crystal & symmetry & theory & imaginary part of the dielectric constant due to interband transitions at 3 eV & imaginary part of the dielectric constant due to interband transitions at 5 eV \\
\hline
BaYbMgAs$_{2}$ & Cmc2$_{1}$, orthorhombic & r²SCAN+rVV10 & 8.0 & 9.8 \\
CaMgCu & P$\bar{6}$2m, hexagonal & r²SCAN & 5.2 & 2.4 \\